Computed values

compound  symmetry  case  functional  remark  result
La5 P1 Se4  I4/mmm  point defect P_i^{0}, pure-element reservoirs, 30-atom supercell  LDA  doubtful: it includes the strain energy of another functional's geometry  defect formation enthalpy ΔH_f 1.0 eV
Al1 Ru1 Zr1  Cmcm  -  r²SCAN+D3(BJ)-ATM  -  electronic density of states near the Fermi level (within about 0.4 eV) 0.534 states/eV per atom
RhPtSi  F-43m  Zn substituting for Pt, 1 in 8  HSE06  -  energy of substitution 1.2 eV
Ta3Au2  I4/mmm  (001) surface, 7.6 Å film  HSE06  -  work function 4.9 eV